- hydroxylated m-ZrO2(-111) at a bridging OH coverage of 4.5 nm⁻², C atom (bonded to H and 2 N) of intact adsorbed imidazole, surface coverage 0.75 nm⁻²: PBEsol ΔSCF on r²SCAN+rVV10 geometries (remark: not checked against measurements) core-level C 1s binding-energy shift (relative to C bonded to H and 2 N in gaseous imidazole) -0.45 eV
- 4H-SiC, Au incorporated on the Si sublattice, 4H polytype, charge -1, spin 1, on the hexagonal site of Si, about Cs symmetry, nucleus: Si with 4 C at 1.82 to 1.89 Å, 3.16 Å from the atom with the most spin: DD-PBE0 on HSE06 geometries (remark: the ground state is unsure; the isotropic part lacks core polarization) Si-29 contact hyperfine constant 6.86 MHz, anisotropic HF interaction constant b for ²⁹Si (defined by A∥ = a + 2b) 0.20 MHz